First-principles data

With DFT-LDA, we obtain for Co3NiSiPb [P3m1] (remark: doubtful: it includes the strain energy of another functional's geometry) a heat of formation of 0.00 eV atom⁻¹.
Experiment gives HfSiO4 (hafnon (zircon structure), I41/amd) a formation enthalpy of -2050.6 kJ/mol (298 K, drop solution calorimetry). Calculations on HfSiO4 [F-43m] with GGA-PBE yield a heat of formation of -3.09 eV atom⁻¹.
Calculations on Ga2SeS [P21/m] with PET-OMAD-S+D3(BJ) (machine-learned potential) yield a heat of formation of -0.57 eV atom⁻¹.
With r²SCAN, we obtain for PrPd2Sb2 [I4/mmm] (remark: doubtful: it includes the strain energy of another functional's geometry) a heat of formation of -0.90 eV atom⁻¹.
With GGA-PBE, we obtain for Ni2CoIrSi4 [Pm] (remark: doubtful: it includes the strain energy of another functional's geometry) a heat of formation of -0.52 eV atom⁻¹.
Calculations on PbCdSTe [Pmm2] with GGA-PBEsol yield a heat of formation of -0.35 eV atom⁻¹.
With GGA-PBEsol, we obtain for ordered Co2Sn0.5Ge0.5 [P-6m2] a heat of formation of 0.03 eV atom⁻¹.
Calculations on Ge2C [P3m1] with DFT-LDA (remark: doubtful: it includes the strain energy of another functional's geometry) yield a heat of formation of 0.47 eV atom⁻¹.
With r²SCAN, we obtain for cubic PtK2I6 a heat of formation of -1.03 eV atom⁻¹.
With PBE+D3(BJ), we obtain for LuCaBaAsO6 [P42/mmc] (remark: doubtful: it includes the strain energy of another functional's geometry) a heat of formation of -2.61 eV atom⁻¹.
Calculations on BaGeO3 [P63/mmc] with r²SCAN (remark: doubtful: it includes the strain energy of another functional's geometry) yield a heat of formation of -2.40 eV atom⁻¹.
Calculations on NaRbO [P4/nmm] with MACE-MPA-0 (machine-learned potential) yield a heat of formation of -0.88 eV atom⁻¹.
Calculations on TaV2MoO6 [R3] with GGA-PBE yield a heat of formation of -2.10 eV atom⁻¹.
Calculations on BaPbPI [Pmm2] with GGA-PBEsol yield a heat of formation of -0.65 eV atom⁻¹.
With DFT-LDA, we obtain for RuTiHf2N4 [Pmmm] a heat of formation of -1.79 eV atom⁻¹.
Calculations on GeSc2Se2Te2 [Imm2] with r²SCAN yield a heat of formation of -1.13 eV atom⁻¹.